DFT results

NiCl2 bulk phase (R-3m), etch reaction NiCl2(s) + CH3CN(g) → NiCl2(CH3CN)(g) by rev-vdW-DF2//r2SCAN+rVV10 (remark: only r2SCAN+rVV10 has a lab check's verdict) → overall reaction energy, normalised to the number of atoms removed 1.23 eV
a-InGaZnO (In:Ga:Zn = 5:1:3), Ga atom (bonded to 5 O; 3.11 Å from the defect) at an O vacancy (charge +2; the missing O was bonded to 3 In; nearest metals In at 2.1 Å, In at 2.4 Å, In at 2.5 Å, Ga at 3.1 Å and Zn at 3.5 Å) by r²SCAN (remark: not checked against measurements; a learned potential made the glass; without the cell's charged background, about 0.2 eV higher per unit of positive charge; with the core hole its sign may differ) → Ga 1s XPS binding energy shift (initial-state approximation) referenced to the mean of all Ga sites in the defect-free film 0.13 eV, ΔEB(Ga 1s, initial state) with respect to the same site in the defect-free cell 0.08 eV
adsorbed cyclo-CH2CH2CH2CH2CH2CH2 on hexagonal MoSi2(10-11) with Si termination by rev-vdW-DF2 → C–C bond distance in the adsorbate 1.53 angstrom
reaction Ru(acac)2(CO)2(g) + SiH3CH3(g) → RuSi(s) + 7/5 CH2CCCCH2(g) + 6 CO(g) + 36/5 H2(g), acac: acetylacetonate by ωB97M-V with measured sublimation enthalpies and rev-vdW-DF2's formation energy of the solid (remark: this method missed its lab check) → reaction enthalpy at 298 K 10.35 eV